DFT results

| crystal | space group | system | functional | remark | result |
|---|---|---|---|---|---|
| InGa6P7 | P1 | neutral P vacancy (site 3 of 4), 28-atom cell | PBEsol | doubtful: the moment doesn't fit the electron count, so bands are partly filled on this k-mesh | net spin magnetization integrated over the cell 0.667 Bohr magnetons; maximum local spin moment 0.104 Bohr magnetons |
| Cs3Cl2Br | P-3m1 | Se substituting for Br, 1 in 4 | LDA | - | net spin magnetization integrated over the cell 1 Bohr magnetons; maximum local spin moment 0.485 Bohr magnetons |
| CsScCdBr₆ | P312 | Se at the Br position (Se_Br), 1-in-18 replacement | PBEsol | - | net spin magnetization integrated over the cell 1 Bohr magnetons; maximum local spin moment 0.511 Bohr magnetons |
| CsAcTe₂ | R3̄m | Sb at the Te position (Sb_Te), 25% Sb doping | PBEsol | doubtful: the moment doesn't fit the electron count, so bands are partly filled on this k-mesh | net spin magnetization integrated over the cell 0.556 Bohr magnetons; maximum local spin moment 0.330 Bohr magnetons |
| W₂MoSe₂Te₄ | P6̄m2 | neutral W self-interstitial (Wᵢ), 36-atom simulation cell | LDA | doubtful | net spin magnetization integrated over the cell 0.450 Bohr magnetons; maximum local spin moment 0.094 Bohr magnetons |
| In₂Al₅GeSb₆ | P1 | dopants close together | r²SCAN | doubtful | net spin magnetization integrated over the cell 0.222 Bohr magnetons; maximum local spin moment 0.048 Bohr magnetons; E(pair) − E(isolated defects) 0.074 eV |
| zinc-blende beryllium telluride | - | As at the Be position (As_Be), 1-in-27 replacement | BLYP | doubtful | net spin magnetization integrated over the cell 0.001 Bohr magnetons; maximum local spin moment 0.000 Bohr magnetons |
| In3GaAs4 | Cm | Pb substituting for Ga (site 1 of 2), 1 in 6 | SOGGA11 | doubtful | net spin magnetization integrated over the cell 0.107 Bohr magnetons; maximum local spin moment 0.014 Bohr magnetons |
| CaPdSeO₆ | P312 | neutral H at an interstitial site (Hᵢ), 27-atom simulation cell | PBEsol | - | net spin magnetization integrated over the cell 1 Bohr magnetons; maximum local spin moment 0.515 Bohr magnetons |
| palmierite-type Ba₃P₂O₈ | - | Sc at the Ba position (Sc_Ba) (6-fold site), 16.7% Sc doping | r²SCAN | - | net spin magnetization integrated over the cell 1 Bohr magnetons |
| BaSiP₂O₈ | C2/m | Mo at the Si position (Mo_Si), 1-in-4 replacement | r²SCAN | - | net spin magnetization integrated over the cell 2 Bohr magnetons |
| Ba₂IrCuO₆ | I4/m | Sr at the Ba position (Sr_Ba), 1-in-6 replacement | HSE06 | not the ground state | net spin magnetization integrated over the cell 12 Bohr magnetons; maximum local spin moment 1.422 Bohr magnetons |
| ordered Sn₀.₀₆₂₅Ge₀.₁₈₇₅Si₀.₇₅ | Cm | neutral Si vacancy (V_Si) (site 3 of 12), 48-atom simulation cell | BEEF-vdW | doubtful: the moment doesn't fit the electron count, so bands are partly filled on this k-mesh | net spin magnetization integrated over the cell 0.665 Bohr magnetons; maximum local spin moment 0.083 Bohr magnetons |
| Rb2MgFeH6 | P-3m1 | neutral H vacancy, 60-atom cell | r²SCAN | - | net spin magnetization integrated over the cell 1 Bohr magnetons; maximum local spin moment 1.169 Bohr magnetons |
| ordered GaP₀.₅As₀.₂₅Sb₀.₂₅ | Pm | neutral Ga antisite on the As site (Ga_As), 32-atom simulation cell | HISS | doubtful: the moment doesn't fit the electron count, so bands are partly filled on this k-mesh | net spin magnetization integrated over the cell 1 Bohr magnetons; maximum local spin moment 0.091 Bohr magnetons |
| AlBNP | Pmc2₁ | neutral Al vacancy (V_Al), 64-atom simulation cell | LDA | doubtful | net spin magnetization integrated over the cell 0.000 Bohr magnetons; maximum local spin moment 0.000 Bohr magnetons |